Simulation summary

r2SCAN+rVV10//rev-vdW-DF2 predicts that CCHCHCHCC(ads) → CCHCHCHC(ads) + C(ads) on TiSi(210) with Si termination, indexed with axes b < c < a (remark: not checked against measurements; the surface itself rearranges) has an energy of reaction with all species adsorbed separately of 0.77 eV.
optB88-vdW//rev-vdW-DF2 gives the reaction CH3CH2I* → CH2CH2I* + H* on Rh(111) precovered with 3.0 PF3 per nm² (1.01 nm² cell) (remark: not checked against measurements; an adsorbed state may be short-lived) an energy of reaction with all species adsorbed separately of 0.50 eV.
r2SCAN+rVV10 predicts that the reaction Si-O + H2 → Si-H + H-O of one molecule with one Si-O bond in La$_{2}$Si$_{2}$O$_{7}$ in the amorphous state (mean over 3 typical bonds) (remark: this method missed its lab check on reaction energies; a learned potential made the glass; the search is unsure in glasses with a metal; at some sites the attacked bond doesn't fully break) has an E(product) − E(empty glass) − E(free molecule) of 1.57 eV.
optB88-vdW//rev-vdW-DF2 gives the reaction Ni(CH2CHCH2)(Cp)* + H* → Ni(Cp)* + CH3CHCH2* on Al-terminated Ni2Al3(10-11) (remark: this method puts whole depositions too far uphill) an energy of reaction with all species adsorbed separately of -3.40 eV.